Mo(N(CH3)2)4 adsorbed on Mo(110) precovered with 4.6 H per nm², 1.75 nm² cell by r2SCAN+rVV10//rev-vdW-DF2 (remark: the same calculation in rev-vdW-DF2 missed its lab check on clean surfaces; an adsorbed state may be short-lived) → coverage-induced change in adsorption energy from the clean surface (positive if weaker) 0.19 eV